DFT results

Calculations on a two-dimensional (2D) nanosheet of InSbTe<sub>3</sub> (ε<sub>biax</sub> = +0.8% in plane) with PBE+D3(BJ) (remark: doubtful) yield an electron affinity of 4.92 eV.